Computed values

Compound & Space group & Case & Functional & Remark & Result \\
\hline
hexagonal SnMgB$_{4}$ & P6/mmm & - & WC & - & density of states within about 0.2 eV of the Fermi level 0.293 states/eV per atom \\
CrPt5P & P4/mmm & spins alternating (001) planes & DFT (PBEsol) & - & net magnetic moment 0.00 μB per atom \\
rhombohedral Zn$_{7}$Se$_{6}$Te & R3m & - & vdW-DF & - & hole mass (harmonic mean over directions) 0.310 m_e \\
orthorhombic CoCu$_{2}$O$_{3}$ & Pmmn & - & r2SCAN meta-GGA & - & density of states within about 0.4 eV of the Fermi level 0.322 states/eV per atom; spin polarisation near the Fermi level -12.81 %; largest spin moment on one atom 2.670 μB \\
orthorhombic Pd$_{3}$Na$_{2}$O$_{4}$ & Immm & - & r2SCAN meta-GGA & - & volume 12.2 Å³ per atom \\
rhombohedral Tc$_{2}$Ba$_{6}$N$_{6}$O & R$\bar{3}$ & - & MS-PBEl & - & density of states within about 0.4 eV of the Fermi level 0.586 states/eV per atom \\
orthorhombic LiHTe & Pmc2$_{1}$ & - & WC & - & hole mass (harmonic mean over directions) 0.573 m_e \\
trigonal NiCoFe$_{8}$ & P3m1 & - & DFT (PBEsol) & - & density of states within about 0.2 eV of the Fermi level 1.249 states/eV per atom; spin polarisation near the Fermi level -1.63 %; largest spin moment on one atom 1.373 μB \\
tetragonal AlZn$_{4}$Au$_{5}$ & P4/mmm & lattice parameters set to Pd$_{5}$Zn$_{4}$Al values & SCAN+rVV10 & - & density of states within about 0.2 eV of the Fermi level 0.204 states/eV per atom \\
trigonal Pb$_{6}$SSe$_{4}$Te & P3m1 & -1.2% (0001) biaxial strain & GFN1-xTB (tight binding) & - & volume 26.2 Å³ per atom \\
HfZrCN & P4mm & - & HSE06 hybrid DFT & - & density of states within about 0.2 eV of the Fermi level 0.149 states/eV per atom \\
tetragonal Pt$_{3}$Co & P4/nmm & - & PET-OMat-S (machine-learned potential) & - & lowest optical phonon at the zone centre (negative if imaginary) 40.38 cm⁻¹ \\
cubic PtFeMnTi & F$\bar{4}$3m & - & r2SCAN meta-GGA & doubtful & formation energy -0.50 eV per atom \\
trigonal WTa$_{2}$Hf$_{3}$N$_{6}$ & P3m1 & uniaxial strain ∥ [11$\bar{2}$0]: -1.5% & DFT (PBEsol) & - & volume 10.7 Å³ per atom \\
rhombohedral Sb$_{2}$SSe$_{2}$ & R3m & - & rVV10 & doubtful: the gap is so narrow that the bands may be inverted & hole mass (harmonic mean over directions) 0.864 m_e \\
monoclinic SnThSe$_{3}$ & P2$_{1}$/m & - & MACE-MPA-0 (machine-learned potential) & - & formation energy -1.20 eV per atom \\